DFT results

beta-manganese monoboride, [010] axis strained uniaxially by +1.5%; optPBE-vdW; density of states within about 0.2 eV of the Fermi level 0.603 states/eV per atom; spin polarisation near the Fermi level 29.44 %; largest spin moment on one atom 1.814 μB
tetragonal CaCoC [P4/nmm]; MS-B86bl; density of states within about 0.2 eV of the Fermi level 0.379 states/eV per atom
tetragonal NbMnGa [I4mm], cell parameters taken from VMnGa; AM05+SOC; density of states within about 0.2 eV of the Fermi level 0.983 states/eV per atom
tetragonal Au3Ag4 [I4/mmm]; HSE06 hybrid DFT; density of states within about 0.2 eV of the Fermi level 0.233 states/eV per atom